First-principles data

Ca2BiAs in P4/mmm, (110) surface, 5.0 Å film
functional: GGA-PBEsol
remark: doubtful
D(E) averaged from about 0.2 eV below to about 0.2 eV above E_F: 0.368 states/eV per atom

LaGa3 in C2/m
functional: TM
D(E) averaged from about 0.2 eV below to about 0.2 eV above E_F: 0.232 states/eV per atom

Ir3Zn in I4/mmm, (100) surface, 3.8 Å film
functional: r²SCAN
D(E) averaged from about 0.2 eV below to about 0.2 eV above E_F: 0.849 states/eV per atom

Pd3Se in Cmcm
functional: r²SCAN
D(E) averaged from about 0.2 eV below to about 0.2 eV above E_F: 0.341 states/eV per atom

CaSc4Zn5 in P4/mmm, (101)-oriented surface, 13.2 Å film
functional: r²SCAN+D3(BJ)
D(E) averaged from about 0.2 eV below to about 0.2 eV above E_F: 0.847 states/eV per atom

Mg2LaZn2, (100)-oriented film, about 9 Å thick (on the ordered crystal's own axes), with Ce for the outermost La
functional: HSE06
D(E) averaged from about 0.2 eV below to about 0.2 eV above E_F: 0.585 states/eV per atom
spin polarisation near the Fermi level: 5.84 %
maximum local spin moment: 1.077 Bohr magnetons

VMnCoSi in F-43m, (110)-oriented surface, 4.0 Å film
functional: vdW-DF
remark: doubtful
D(E) averaged from about 0.2 eV below to about 0.2 eV above E_F: 0.838 states/eV per atom
spin polarisation near the Fermi level: -33.39 %
maximum local spin moment: 1.389 Bohr magnetons

VIr8, (110)-oriented film, about 11 Å thick ({100} on the underlying cubic axes), with Cu for the outermost Ir
functional: SOGGA
remark: doubtful
D(E) averaged from about 0.2 eV below to about 0.2 eV above E_F: 0.848 states/eV per atom

Ta3W2Mo2 in P-1, (100)-oriented surface, 8.1 Å film
functional: vdW-DF-cx
D(E) averaged from about 0.2 eV below to about 0.2 eV above E_F: 0.814 states/eV per atom

Pt5Ni, (010)-oriented film, about 12 Å thick, with Pd for the outermost Pt
functional: HSE06
D(E) averaged from about 0.2 eV below to about 0.2 eV above E_F: 0.432 states/eV per atom
spin polarisation near the Fermi level: -15.85 %
maximum local spin moment: 1.501 Bohr magnetons

Ti2TaNb8, (001)-oriented film, about 12 Å thick (on the ordered crystal's own axes)
functional: r²SCAN
D(E) averaged from about 0.2 eV below to about 0.2 eV above E_F: 1.402 states/eV per atom

Ag2Cu in P4/nmm, (001)-oriented surface, 11.1 Å film
functional: HSE06
D(E) averaged from about 0.2 eV below to about 0.2 eV above E_F: 0.252 states/eV per atom